[r²SCAN0] ordered Hg0.5Zn0.5S (space group Pm): computed widest DOS gap near the Fermi level EF = 2.284 eV, computed HOMO-LUMO gap = 2.284 eV
[DFT-PBEsol] Al2Ga2YLa (space group P-3m1): bulk modulus B = 70 GPa
[DFT (LDA)] ordered GaTe0.5S0.5, neutral V_S center in a sheet, cell size N_atoms = 32: electron affinity = 4.73 eV
[PET-MAD-S 1.6 (machine-learned potential)] Hf2Ti2P5 (space group C2/m): volume = 17.9 Å^3/atom
[WC] AlFeNaH6 (space group P312), neutral F_i center, cell size N_atoms = 72 (remark: doubtful: the cell's symmetry or starting geometry may have kept it from a lower structure): maximum atom-resolved spin moment = 0.165 μB
[DFT-HSE06] HfTi2Al4 (space group I4/mmm), (101) surface, 4.1 Å film (remark: doubtful: it includes the strain energy of another functional's geometry): γ_surf = 1.91 J/m2
[DFT-r2SCAN] AlFe6Ge (space group P-6m2), neutral V_Fe center (site 1 of 2), cell size N_atoms = 24: near-Fermi-level density of states (DOS, window half-width ≈ 0.4 eV) = 0.603 states/eV per atom, electron spin polarization in an energy window around EF = -41.16 %, net μ_spin per cell = 43.25 μB, maximum atom-resolved spin moment = 2.752 μB
[optB88-vdW] (100) GaAu5Ba2 surface (space group I4mm), t_film = 16.3 Å (remark: doubtful: it includes the strain energy of another functional's geometry): γ_surf = 0.77 J/m2